Computed values

Within PBE+D3(BJ), a free-standing 2D crystal of AsPS₃ (P2₁/c, monoclinic) (N = 4 layers) is found to have a mean NN distance of 2.169 Å, a geometric thickness (center to center of the outermost atoms) of 17.01 Å and an average spacing between neighboring layers of 4.716 Å.

Within DFT (r2SCAN), the (010) surface of Ru5Pt (Pmmn) (12.9 Å film) is found to have a mean NN distance of 2.599 Å, a film thickness (nucleus to nucleus) of 10.80 Å and a smallest interatomic separation of 2.580 Å.